Computed values

In₂GaAlS₆ in R3, No. 146 by PBEsol -> electron effective mass m* 0.11 m₀
LiSbZr₂O₆ in C2/m, No. 12 by LDA -> electron effective mass m* 0.83 m₀
SnGeSeS₃ in P1, No. 1, -1.5% uniaxial strain parallel to [001] by PBE -> electron effective mass m* 0.32 m₀
SrPbZr₂O₆ in P4/mmm, No. 123 by r²SCAN (remark: doubtful) -> electron effective mass m* 0.81 m₀
CsLaMoO5 in P4/nmm by AM05 (remark: doubtful) -> electron effective mass m* 8.96 m₀
Sr₂BiTaO₆ in R3̄, No. 148 by vdW-DF-cx (remark: doubtful) -> electron effective mass m* 0.52 m₀
Al₄SeS₃ in P3̄m1, No. 164, P3̄m1 configuration, 17% heteroatomic pairs by PBE+D3(BJ) -> electron effective mass m* 0.54 m₀
GaAlP₂ in Pmc2₁, No. 26, +3.38% [010]/[001] shear strain by PBE (remark: doubtful) -> electron effective mass m* 0.32 m₀
CsBiZr₂O₆ in P4/mmm, No. 123 by optB88-vdW -> electron effective mass m* 0.39 m₀
YGa₂N₃ in Cmcm, No. 63 by r²SCAN -> electron effective mass m* 0.41 m₀
brownmillerite Sr₂In₂O₅, +0.8% uniaxial strain parallel to [100] by TPSS -> electron effective mass m* 0.30 m₀
Al₄P₃As in Amm2, No. 38 by WC -> electron effective mass m* 0.30 m₀
Ba3ZrTi2O9 in Pmm2, at 8 GPa by RPBE (remark: doubtful) -> electron effective mass m* 1.19 m₀
Mg2YNbO6 in Cc by PBE (remark: doubtful) -> electron effective mass m* 4.43 m₀
ZnCd₂F₂Br₄ in P4/mmm, No. 123 by PBEsol -> electron effective mass m* 0.26 m₀
RbAgO in I4/mmm, No. 139, (100)-plane biaxial strain: -1% by r²SCAN -> electron effective mass m* 0.56 m₀
ScAlO₃ in Cm, No. 8 by PBEsol -> electron effective mass m* 1.88 m₀
Mg₂GeO₄ in P3̄m1, No. 164, +0.8% uniaxial strain parallel to [112̄0] by r2SCAN+D3(BJ) -> electron effective mass m* 0.40 m₀
RbBSe₃ in P2₁/c, No. 14 by PBEsol -> electron effective mass m* 0.90 m₀
ZrO₂ in Pnma, No. 62 by PBE -> electron effective mass m* 0.78 m₀
MgZnSSe in Pmm2, No. 25 by PBEsol+SOC -> electron effective mass m* 0.17 m₀
CdHgS₂ in Pmn2₁, No. 31 by PBEsol (remark: doubtful: the gap is so narrow that the bands may be inverted) -> electron effective mass m* 0.04 m₀
Li₄InVO₆ in Cm, No. 8 by LAK (remark: doubtful) -> electron effective mass m* 5.05 m₀
CaSnPbCl₆ in P312, No. 149, (0001)-plane biaxial strain: -1.2% by revTPSS -> electron effective mass m* 0.61 m₀